CsRbNa$_{2}$TiTe$_{4}$ in No. 3 by HISS (remark: doubtful: it includes the strain energy of another functional's geometry) -> enthalpy of mixing ΔH$_{mix}$ from the C222 end members Cs$_{2}$Na$_{2}$TiTe$_{4}$ and Rb$_{2}$Na$_{2}$TiTe$_{4}$ -1.830 meV per atom